Simulation summary

crystal	space group	case	functional	remark	result
TaNb2WC4	R3m	on the lattice of ZrNb2WC4	r²SCAN	-	DOS near E<sub>F</sub> (about ±0.2 eV) 0.349 states/eV per atom
Mg-Hf-Pt-Zn compound MgHfPtZn	P-42m	-	PBEsol	doubtful	energy relative to the ordered F-43m structure 23.63 meV per atom